HSE06 on r2SCAN+rVV10 geometries gives Na/Ga co-doped zinc-blende ZnO (25% Na and 25% Ga, as fractions of cation sites) (unstressed, disorder represented by a single Zn₂₄Na₁₂Ga₁₂O₄₈ quasirandom cell) (remark: not checked against measurements) a VBM position with the wurtzite VBM as zero, anion-aligned of -0.09 eV and a CBO with respect to the wurtzite phase (anion-aligned, positive if higher than in wurtzite) of -0.02 eV.
HSE06 on r2SCAN+rVV10 geometries predicts that zinc blende Al0.75Sc0.25N with Be on 18.8% of the cation sites and compensating vacancies on 6.25% of the N sites (stress-free, one quasi-random Al27Sc12Be9N45 cell) (remark: not checked against measurements) has a VBM position with the wurtzite VBM as zero, anion-aligned of -0.12 eV and a CBO with respect to the wurtzite phase (anion-aligned, positive if higher than in wurtzite) of -0.80 eV.
HSE06 on r2SCAN+rVV10 geometries predicts that zinc blende Al₀.₇₅Sc₀.₂₅N doped with Hf on 12.5% of cation sites, charge-compensated by cation vacancies on 4.17% of cation sites (unstressed, disorder represented by a single Al₂₈Sc₁₂Hf₆N₄₈ quasirandom cell) (remark: not checked against measurements) has a VBM position with the wurtzite VBM as zero, anion-aligned of 0.44 eV and a CBO with respect to the wurtzite phase (anion-aligned, positive if higher than in wurtzite) of -0.65 eV.
HSE06 on r2SCAN+rVV10 geometries predicts that rock salt AlN with compensating vacancies on 2.08% of the cation sites and compensating vacancies on 2.08% of the N sites (stress-free, Al47N47 cell) (remark: not checked against measurements) has a VBM position with the wurtzite VBM as zero, anion-aligned of -0.39 eV and a CBO with respect to the wurtzite phase (anion-aligned, positive if higher than in wurtzite) of -0.34 eV.
HSE06 on r2SCAN+rVV10 geometries gives zinc blende Zn₀.₆₇Mg₀.₃₃O doped with Y on 4.17% of cation sites, charge-compensated by cation vacancies on 2.08% of cation sites (unstressed, disorder represented by a single Zn₂₉Mg₁₆Y₂O₄₈ quasirandom cell) (remark: not checked against measurements) a VBM position with the wurtzite VBM as zero, anion-aligned of -0.04 eV and a CBO with respect to the wurtzite phase (anion-aligned, positive if higher than in wurtzite) of -0.13 eV.
HSE06 on r2SCAN+rVV10 geometries predicts that NaCl-type AlN with 4.17% Zn and 2.08% V substitution on the cation sublattice (unstressed, disorder represented by a single Al₄₅Zn₂VN₄₈ quasirandom cell) (remark: not checked against measurements) has a VBM position with the wurtzite VBM as zero, anion-aligned of 0.68 eV and a CBO with respect to the wurtzite phase (anion-aligned, positive if higher than in wurtzite) of -0.55 eV.
HSE06 on r2SCAN+rVV10 geometries predicts that AlN:Zr with compensating cation vacancies, layered hexagonal with the layers fixed flat, cation-site fractions 18.8% Zr and 6.25% vacant (unstressed, disorder represented by a single Al₃₆Zr₉N₄₈ quasirandom cell) (remark: not checked against measurements) has a VBM position with the wurtzite VBM as zero, anion-aligned of 0.31 eV and a CBO with respect to the wurtzite phase (anion-aligned, positive if higher than in wurtzite) of -0.39 eV.
HSE06 on r2SCAN+rVV10 geometries predicts that Sc-doped zinc-blende GaN (41.7% of cations replaced) (unstressed, disorder represented by a single Ga₂₈Sc₂₀N₄₈ quasirandom cell) (remark: not checked against measurements) has a VBM position with the wurtzite VBM as zero, anion-aligned of -0.20 eV and a CBO with respect to the wurtzite phase (anion-aligned, positive if higher than in wurtzite) of -0.27 eV.